Computed values

At the HSE06 hybrid DFT level, a sheet of chromium diselenide shows a calculated band gap Eg of 0.00 eV. In the lab, bulk PbCl2 (orthorhombic, Pnma) shows a band gap of 4.86 eV (5 K, from n=1 and n=2 excitons, assumed hydrogenic, exciton series). At the HSE06@PBE level, a (0 1 0) slab of cotunnite (lead dichloride) (Pnma, orthorhombic) (9.0 Å film) shows a calculated band gap Eg of 4.54 eV.